First-principles data

| formula | space group | method | shear modulus [GPa] | Young's modulus [GPa] | observed |
|---|---|---|---|---|---|
| AlSbO4 | I41md | r²SCAN | 131 | 328 | - |
| LaTi(BO₃)₂ | P1̄ | r²SCAN | 42 | 115 | - |
| BaBiCuS₃ (barium bismuth copper sulfide) | Cmcm | r2SCAN+rVV10 | 27 | 69 | - |
| A15 Mo₃Sn | - | GGA-PBE | 102 | 264 | - |
| NaCl-type ScP | - | r²SCAN | 70 | 171 | - |
| Mn₃Si (manganese silicide) | Pm3̄n | r²SCAN | 88 | 194 | - |
| Dy₂ReOsB₄ (dysprosium rhenium osmium boride) | Pmn2₁ | GGA-PBE | 129 | 320 | - |
| Pd-Bi compound Pd₃Bi₂ | P6̄m2 | r²SCAN | 7 | 20 | - |
| SrSnN₂ (strontium tin nitride) | R3̄m | r2SCAN+rVV10 | 83 | 209 | - |
| CdF₂ (cadmium fluoride) | P3̄m1 | r2SCAN+rVV10 | 19 | 49 | CdF2 (fluorite, Fm-3m): shear modulus = 33.01 GPa (295 K, Hill average of single-crystal constants, ultrasonic pulse) |
| Mn₂FeSi (manganese iron silicide) | F4̄3m | r²SCAN | 100 | 241 | - |
| La-Mg-Hg compound LaMg₂Hg | Fm3̄m | r²SCAN | 24 | 61 | - |